DFT results

1. ordered Sn<sub>0.125</sub>Ge<sub>0.125</sub>Si<sub>0.75</sub> (No. 6): rSCAN volume per atom 22.0 A^3/atom
2. Hf<sub>4</sub>CN<sub>3</sub> (No. 65): GGA-PBEsol bulk elastic modulus 281 GPa